Simulation summary

compound & space group & case & theory & result \\
\hline
CoScSi & Pnma & - & LDA & shear modulus 83 GPa; Young's modulus 213 GPa \\
LiRbO & Pnma & - & HSE & heat of formation -1.38 eV/atom \\
PtIn & C2/m & (101) surface & r²SCAN & vacuum work function 4.60 eV \\
Sc2Se2S & C2/m & - & a photovoltaic cell's simulation (drift-diffusion, with HSE06's gap and AMSET on r2SCAN's bands) & power conversion efficiency under lamp illumination 1.2 %; fill factor under lamp illumination 62 %; short-circuit current per unit incident power under lamp illumination 58 mA/W; open-circuit voltage under lamp illumination 0.33 V \\
Hf2Ni3Al5 & Cmc21 & - & r²SCAN & bulk modulus B 142 GPa \\
V3KO7 & Pmmn & - & r2SCAN+U & volume per atom 14.9 A^3/atom \\
pyrochlore V2Lu2O7 & - & bands: r2scan & r²SCAN & frontier d-electron bandwidth W 1.34 eV; largest transfer integral within the frontier d-band manifold 0.186 eV; energy spread of the frontier d-orbital levels 0.31 eV \\
Al2SbAs & I-42d & - & r2SCAN+rVV10 & bulk modulus B 66 GPa \\
BeAg2GeS4 & I-4 & - & HSE & computed energy gap 2.66 eV \\
CoFeB2 & Pmc21 & - & r²SCAN & ρ_calc 7.27 g/cm³; energy above the convex hull of competing phases 41 meV per atom; electronic DOS g(EF) 0.32 per eV per atom \\
In4Ge3O12 & P-1 & - & r2SCAN+rVV10 & bulk modulus B 172 GPa \\
Ti6VO12 & P1 & - & r2SCAN+U & ρ_calc 4.54 g/cm³; energy above the convex hull of competing phases 35 meV per atom \\
FeB-type MnB & - & - & r2SCAN+Gutzwiller & DFT+Gutzwiller mass renormalization 1.17; Gutzwiller rms local moment √⟨m_z²⟩ at the most magnetic site 1.80 μB \\
Al2CS & R-3m & - & r2SCAN+rVV10 & volume per atom 15.3 A^3/atom \\
SiPN3 & Cc & - & a learned potential, on a structure that the potential relaxed and DFT didn't & equilibrium volume V0 from ML force field relaxation only (no DFT relaxation) 11.07 A^3/atom; MLIP formation energy (MLIP-relaxed structure, no DFT relaxation) -0.746 eV/atom; ML-potential decomposition energy (negative if stable, structure relaxed by the potential and not by DFT) 7 meV per atom \\
Bi2AlTi4 & I4/mcm & - & r²SCAN & shear modulus 51 GPa; Young's modulus 128 GPa \\
BeMgTe2 & I-42d & - & r2SCAN+U & bulk modulus B 47 GPa \\
Ge2Te3 & P-31m & - & rev-vdW-DF2 & ρ_calc 5.94 g/cm³; energy above the convex hull of competing phases 52 meV per atom; electronic DOS g(EF) 0.44 per eV per atom \\
SnPtSi & R-3m & - & GGA-PBEsol & volume per atom 19.6 A^3/atom \\
CsErSe2 & R-3m & - & r2SCAN+rVV10 & shear modulus 26 GPa; Young's modulus 64 GPa \\
YZr2N3 & P-3m1 & (10-12) surface & r²SCAN & specific surface energy 1.45 J/m2 \\
Ta5Ge3 & I4/mcm & - & r²SCAN & heat of formation -0.42 eV/atom \\
HgBa5 & C2/m & - & r²SCAN & ρ_calc 4.41 g/cm³; cohesion energy 1.98 eV/atom; electronic DOS g(EF) 0.96 per eV per atom \\
Ge3As2Te6 & R-3m & - & r2SCAN+rVV10 & magnetic moment 0.00 μB/atom \\